Q: What does PBEsol give for Pd at a substitutional site (PdGe) in germanium (charge-neutral) (remark: rough, as its electronic state depends on the k-points)?
A: The Pd-Ge bond length (4 nearest Ge atoms) is 2.39 Å.